{"compound": "SnAlAu2La", "space_group": "#129", "method": "r²SCAN", "mean Bader charge (La) [e]": 1.58, "mean Bader charge (Au) [e]": -1.71, "mean Bader charge (Al) [e]": 1.65, "mean Bader charge (Sn) [e]": 0.20}
{"compound": "NiLaSi", "space_group": "#187", "method": "r²SCAN", "electrons per atom (filled shells, La 5d)": 2.2, "band centre from the Fermi level (filled shells, La 5d) [eV]": -2.27, "electrons per atom (filled shells, La 4f)": 0.2, "band centre from the Fermi level (filled shells, La 4f) [eV]": -1.45, "electrons per atom (filled shells, Ni 3d)": 8.9, "band centre from the Fermi level (filled shells, Ni 3d) [eV]": -1.80}
{"compound": "PtVNb6", "space_group": "#200", "method": "r²SCAN", "electrons per atom (filled shells, Nb 4d)": 4.3, "band centre from the Fermi level (filled shells, Nb 4d) [eV]": -1.98, "electrons per atom (filled shells, V 3d)": 3.7, "band centre from the Fermi level (filled shells, V 3d) [eV]": -1.34, "electrons per atom (filled shells, Pt 5d)": 8.7, "band centre from the Fermi level (filled shells, Pt 5d) [eV]": -4.34}
{"compound": "PtMgCa2O6", "space_group": "#12", "method": "r²SCAN", "magnetisation [T]": 0.20, "spin polarisation at Fermi level [%]": -88}
{"compound": "HfCl2F2", "space_group": "#13", "method": "r2SCAN+rVV10 shifted to the HSE06 gap", "refractive index at 589 nm (at 34° from c)": 1.59, "refractive index at 589 nm (along b)": 1.71, "refractive index at 589 nm (at 42° from a)": 1.80}
{"compound": "C18H20N4O4", "space_group": "#1", "method": "r2SCAN+rVV10", "elastic constant (C11) [GPa]": 28.8, "elastic constant (C12) [GPa]": 12.2, "elastic constant (C13) [GPa]": 7.1, "elastic constant (C22) [GPa]": 19.0, "elastic constant (C23) [GPa]": 10.8, "elastic constant (C33) [GPa]": 41.8}
{"compound": "Pu3BiRb4O12", "space_group": "#139", "method": "r²SCAN", "magnetisation [T]": 0.18}
{"compound": "Be2K3F8", "space_group": "#166", "method": "r²SCAN", "energy of formation [eV per atom]": -3.05}
{"compound": "FeEr2Si2", "space_group": "#12", "method": "r²SCAN", "elastic constant (C46) [GPa]": 2.9}
{"compound": "BaSe3 (barium triselenide)", "space_group": "#7", "method": "r2SCAN+rVV10", "mean Bader basin volume (Ba) [Å³]": 27.6, "mean Bader basin volume (Se) [Å³]": 32.9}
{"compound": "In2Mn3Cl8", "space_group": "#12", "method": "r2SCAN+U+rVV10 shifted to the HSE06 gap", "refractive index at long wavelengths": 1.90, "electronic permittivity": 3.60, "refractive index at 589 nm": 1.96, "birefringence at long wavelengths": 0.044, "birefringence at 589 nm": 0.048, "Abbe number": 21}
{"compound": "Tl2MnI5", "space_group": "P1", "method": "HSE06", "calculated band gap [eV]": 0.00}